Simulation summary

Within HSE06, B on N's site in h-BN (P63/mmc) (at the measured lattice, charge +1, spin 1/2, about C1 symmetry, nucleus: B with 3 B at 1.69 to 1.83 Å and 1 N at 1.77 Å, part of the defect and with the most spin) (remark: the state is in doubt; in a test radical the isotropic part was over 25% off the all-electron value) is found to have an isotropic ¹¹B hyperfine coupling a of 12.8 MHz and an axial ¹¹B hyperfine coupling b (A∥ = a + 2b) of 33.4 MHz.